Simulation summary

Compound	Case	Theory	Remark	Result
a Ge dangling bond (backed by three Ge) near the interface of GeO2 on Ge(001)	0.9 Å into the Ge from interface 1, total charge 0, reaction: among the atoms of Ge• + NH3, a step that breaks Ge-Ge and N-H and forms Ge-H and Ge-N	HSE06	one path at one site in one model; a more direct path may be much lower; an end point may not be fully relaxed; may include a change elsewhere in the stack; more than one step, with one saddle converged; not checked against measurements	forward energy barrier 2.38 eV
Ge dangling bond back-bonded to three Ge atoms near the Al<sub>2</sub>O<sub>3</sub>/Ge(001) interface	0.6 Å into the Ge from interface 2, the lower (001) face of Ge against Al2O3, total charge +1, reaction: Ge-H → bare Ge + H in a nearby bond	HISS	one path at one site in one model; a carrier stays in the bands, so the reacting atoms have another charge; not checked against measurements	forward energy barrier 2.36 eV; backward barrier 0.85 eV; reaction energy 1.52 eV